3C-SiC (space group F-43m), nitrogen interstitial, M_tot = 0 μ_B at q = +1, M_tot = 1 μ_B at q = 0 by HISS (remark: the spin is unsure; such values missed their lab check) => emission width at 0 K (electron capture at charge +1) 0.53 eV, emission width at 0 K (hole capture at charge 0) 0.50 eV
quartz (SiO2) (space group P3_221), technetium replacing silicon, M_tot = 4 μ_B at q = -1, M_tot = 3 μ_B at q = -2 by DFT-r2SCAN (remark: such values missed their lab check) => emission width at 0 K (hole capture at charge -2) 0.56 eV
antiferrodistortive SrTiO3, rhodium replacing titanium, M_tot = 3 μ_B at q = +2, M_tot = 2 μ_B at q = +1 by DFT-HSE06 (remark: depends on the cell's size; may include a distortion of the host itself; such values missed their lab check) => emission width at 0 K (electron capture at charge +2) 0.51 eV
wurtzite GaN, complex formed by calcium replacing gallium and beryllium replacing gallium, M_tot = 1 μ_B at q = -1, M_tot = 0 μ_B at q = -2 by DFT-r2SCAN (remark: the pair isn't bound at some charges; such values missed their lab check) => emission width at 0 K (electron capture at charge -1) 0.41 eV, emission width at 0 K (hole capture at charge -2) 0.32 eV
alpha-Al2O3 (space group R-3c), carbon replacing oxygen, net spin moment: 1 μB for charge -1, 0 μB for charge -2, metastable defect configuration for charge -1 by HISS (remark: such values missed their lab check) => emission width at 0 K (electron capture at charge -1) 0.78 eV, emission width at 0 K (hole capture at charge -2) 0.77 eV
rutile (TiO2), iridium replacing titanium, M_tot = 1 μ_B at q = 0, M_tot = 0 μ_B at q = -1 by DD-r²SCAN (remark: depends on the cell's size; such values missed their lab check) => emission width at 0 K (electron capture at charge 0) 0.45 eV
diamond cubic Si, complex formed by a substitutional antimony atom and a substitutional platinum atom, M_tot = 1 μ_B at q = 0, M_tot = 0 μ_B at q = -1 by DD-r²SCAN (remark: the spin is unsure; such values missed their lab check) => emission width at 0 K (hole capture at charge -1) 0.11 eV
wurtzite AlN (space group P6_3mc), silver replacing aluminum, M_tot = 1 μ_B at q = -1, M_tot = 0 μ_B at q = -2 by DD-r²SCAN (remark: such values missed their lab check) => emission width at 0 K (electron capture at charge -1) 0.47 eV
monoclinic HfO2 (space group P2_1/c), complex formed by tantalum replacing hafnium and tin replacing hafnium, M_tot = 1 μ_B at q = 0, M_tot = 0 μ_B at q = -1 by HISS (remark: one charge is never the lowest (negative U); the host also self-traps holes; such values missed their lab check) => emission width at 0 K (hole capture at charge -1) 0.61 eV
α-quartz GeO2, vacancy on the oxygen sublattice, net spin moment: 1 μB for charge +1, 0 μB for charge 0, metastable defect configuration for charge +1 by DD-r²SCAN (remark: one charge is never the lowest (negative U); such values missed their lab check) => emission width at 0 K (electron capture at charge +1) 0.62 eV, emission width at 0 K (hole capture at charge 0) 0.49 eV
diamond-cubic Ge (space group Fd-3m), S on Ge's site next to a vacancy of Ge, net spin 1 μB at charge -1 and 0 μB at charge -2 by DFT-HSE06 (remark: less sure for a partly filled level; depends on the cell's size; such values missed their lab check) => emission width at 0 K (electron capture at charge -1) 0.07 eV, emission width at 0 K (hole capture at charge -2) 0.06 eV
HfZrO4 (space group Pc), vacancy of O next to a vacancy of Zr, on the O site with 1 Hf + 2 Zr neighbours at a mean 2.11 Å, net spin 1 μB at charge -1 and 0 μB at charge -2 by HISS (remark: one charge is never the lowest (negative U); such values missed their lab check) => emission width at 0 K (electron capture at charge -1) 0.59 eV
cubic ZnS, titanium replacing zinc, M_tot = 0 μ_B at q = +2, M_tot = 1 μ_B at q = +1 by DFT-r2SCAN (remark: such values missed their lab check) => emission width at 0 K (electron capture at charge +2) 0.27 eV
β-Ga2O3, strontium replacing gallium, Ga site surrounded by 6 O atoms averaging 2.00 Å away, m_tot(q = +1) = 2 μB, m_tot(q = 0) = 1 μB, q = 0 not in its ground-state configuration by HISS (remark: the same atoms are lower as another defect; such values missed their lab check) => emission width at 0 K (electron capture at charge +1) 0.59 eV
C (space group Fd-3m), O on C's site next to a vacancy of C, net spin 2 μB at charge 0 and 3 μB at charge -1 by DFT-HSE06 (remark: the spin is unsure; such values missed their lab check) => emission width at 0 K (hole capture at charge -1) 0.37 eV
BN (space group F-43m), Mn on B's site, net spin 2 μB at charge +2 and 1 μB at charge +1 by DFT-HSE06 (remark: such values missed their lab check) => emission width at 0 K (electron capture at charge +2) 0.52 eV
zinc-blende SiGe, copper replacing silicon, ordered-alloy cell, N↑ − N↓ equivalent to 0 μB with defect charge -1 and 1 μB with defect charge -2 by HISS (remark: the spin is unsure; such values missed their lab check) => emission width at 0 K (electron capture at charge -1) 0.09 eV, emission width at 0 K (hole capture at charge -2) 0.09 eV
orthorhombic Si2N2O (space group Cmc2_1), chromium replacing silicon, M_tot = 2 μ_B at q = 0, M_tot = 3 μ_B at q = -1 by DFT-HSE06 (remark: such values missed their lab check) => emission width at 0 K (electron capture at charge 0) 0.62 eV, emission width at 0 K (hole capture at charge -1) 0.62 eV
zinc-blende GaAs (space group F-43m), interstitial Ta, net spin 2 μB at charge +1 and 1 μB at charge 0 by DFT-HSE06 (remark: such values missed their lab check) => emission width at 0 K (hole capture at charge 0) 0.12 eV
cubic Y2O3 (space group Ia-3), vacancy on the yttrium sublattice, 6-fold O-coordinated Y site, mean distance 2.28 Å, total magnetic moment 1 μB for q = 0 and 0 μB for q = -1 by DD-r²SCAN (remark: one charge is never the lowest (negative U); the host also self-traps holes; such values missed their lab check) => emission width at 0 K (hole capture at charge -1) 0.59 eV
β-Si3N4, complex formed by titanium replacing silicon and carbon replacing silicon, net spin moment: 1 μB for charge -1, 0 μB for charge -2, metastable defect configuration for charge -1 by DD-r²SCAN (remark: the spin is unsure; a lower electronic state was found; such values missed their lab check) => emission width at 0 K (electron capture at charge -1) 0.61 eV, emission width at 0 K (hole capture at charge -2) 0.73 eV
zircon (ZrSiO4), fluorine replacing oxygen, M_tot = 0 μ_B at q = +1, M_tot = 1 μ_B at q = 0 by DD-r²SCAN (remark: one charge is never the lowest (negative U); such values missed their lab check) => emission width at 0 K (hole capture at charge 0) 0.59 eV
monoclinic ZrO2, carbon replacing oxygen, 3-fold Zr-coordinated O site, mean distance 2.09 Å, total magnetic moment 0 μB for q = +4 and 1 μB for q = +3 by HISS (remark: it has rearranged away from the named sites; such values missed their lab check) => emission width at 0 K (electron capture at charge +4) 0.59 eV
zinc-blende GaP (space group F-43m), interstitial H, net spin 0 μB at charge +1 and 1 μB at charge 0, in a metastable form at charge +1 by HISS (remark: one charge is never the lowest (negative U); such values missed their lab check) => emission width at 0 K (electron capture at charge +1) 0.19 eV, emission width at 0 K (hole capture at charge 0) 0.19 eV
monoclinic InGaZnO4 (space group P2/m), complex formed by a vacancy on the zinc sublattice and aluminum replacing zinc, no cation disorder, net spin moment per supercell 1 μB in charge state 0 and 0 μB in charge state -1 by DFT-HSE06 (remark: one charge is never the lowest (negative U); such values missed their lab check) => emission width at 0 K (electron capture at charge 0) 0.51 eV
cubic Sc2O3 (space group Ia-3), N on O's site, net spin 1 μB at charge +4 and 2 μB at charge +3, in a metastable form at charge +4 by DFT-HSE06 (remark: may be a broken-symmetry spin state; one charge is never the lowest (negative U); an unsure charge correction; one charge would lose its carrier to a band; such values missed their lab check) => emission width at 0 K (electron capture at charge +4) 0.67 eV
B1 MgO, hafnium replacing magnesium, M_tot = 0 μ_B at q = +2, M_tot = 1 μ_B at q = +1 by DD-r²SCAN (remark: such values missed their lab check) => emission width at 0 K (hole capture at charge +1) 0.78 eV
A-type La2O3, nitrogen replacing oxygen, net spin moment: 0 μB for charge +7, 1 μB for charge +6, metastable defect configuration for charge +6 by HISS (remark: it has rearranged away from the named sites; one charge is never the lowest (negative U); an unsure charge correction; the host also self-traps holes; such values missed their lab check) => emission width at 0 K (hole capture at charge +6) 0.42 eV